Simulation summary

r2SCAN-D4//ωB97X-D3(BJ) predicts that the Co⁺ + NH2⁻ ion-pair channel in electron collisions with gas-phase Co(NH2) (remark: not checked against measurements) has a thermochemical threshold energy at 0 K of 10.22 eV. ωB97M-V//ωB97X-D3(BJ) gives the gas-phase dissociative electron attachment e⁻ + AsH2(SiH3) → AsH(SiH3)⁻ + H (remark: not checked against measurements) a thermochemical threshold energy at 0 K of 1.36 eV. r2SCAN + Boltzmann transport with a constant mean free path predicts that Na2In (C2221) (relaxed using the r2SCAN functional, a the shortest axis and b the longest) (remark: this method missed its lab check; its Fermi surface is small, so slight doping could change this greatly) has an apparent carrier density from the size of the mean Hall coefficient at 295 K of 0.0288 ×10²² cm⁻³ and a Hall mobility at 295 K per nm of mean free path of 7.06 cm²/(V s). r2SCAN+rVV10 gives the etch step (*Si)2(*SiCl)SiCl + H2O(g) → (*Si)2(*SiCl)Si(OH) + HCl(g) (H2O replacing Cl) on Si(100)-(2×1), with one Cl on each dimer atom (1.18 nm² cell) (remark: not checked against measurements) an adsorption energy before reaction (negative if bound) of -0.39 eV, a reaction energy (from the separated reactants to the separated products) of 0.14 eV, a reaction energy (from the separated reactants to the adsorbed products, before desorption) of 0.11 eV and a desorption energy of the gaseous product of 0.02 eV. a mean-field microkinetic model on rev-vdW-DF2 (worse than guessing on published processes) predicts that MoF5/Si2H6 thermal ALD of MoSi2 (MoF5 dosed first) on Si-terminated t-MoSi2(112) (t = tetragonal) (doses: 10 Pa for 2 s then 100 Pa for 10 s, with 5 s purges) (remark: this model missed its lab check; growth from the precursor alone may be false; saturation is unsure, as dense layers rebuild the surface; by-products leave only because the model's crowding weakens their binding; unlimited, CVD-like growth from an endless supply of gas, off the film's composition) has a net Mo growth per cycle (200 °C) of 2000 atoms/nm², a net Si growth per cycle (200 °C) of 0.20 atoms/nm², a net Mo growth per cycle (300 °C) of 670 atoms/nm² and a net Si growth per cycle (300 °C) of 620 atoms/nm². transition-state theory on optB88-vdW//r2SCAN+rVV10 predicts that the reaction toluidine → C7H8N* + H* (by N-H scission; toluidine = p-toluidine) on bare Mo(110) (1.12 nm² cell, gas at 10 Pa) (remark: r2SCAN+rVV10 missed its lab check on sticking probabilities; with estimated vibrations) has a log10 of the rate constant of the reaction from the adsorbed state in s⁻¹ (250 °C) of 5.2. PBE0-D3(BJ)//ωB97X-D3(BJ) predicts that the gas-phase ion-pair formation e⁻ + SnCl4(py) → SnCl3(py)⁺ + Cl⁻ + e⁻ (py: pyridine) (remark: not checked against measurements) has a thermochemical threshold energy at 0 K of 6.21 eV. ωB97M-V//r2SCAN+rVV10 gives the reaction O-H* + MoOF4 → O-MoOF3* + HF at a full inhibitor layer of acetic acid (bound by AcOH + OH* → C2H3O2* + H2O; 3.4 per nm²) on amorphous SiO2 surface with an OH density of 4.1 nm⁻² (1.45 nm² supercell) (remark: not checked against measurements; one patch of a glass that a learned potential made; the slab has a lower form) a transition-state energy (relative to the separated reactants) of 0.81 eV, an activation barrier (from the adsorbed state) of 1.90 eV, a shift of the transition-state energy by the inhibitor (inhibited less uninhibited surface, each at its best site) of 1.23 eV, a reaction energy (from the separated reactants to the adsorbed products) of -0.29 eV and a reaction energy (from the separated reactants to the separated products) of 0.03 eV.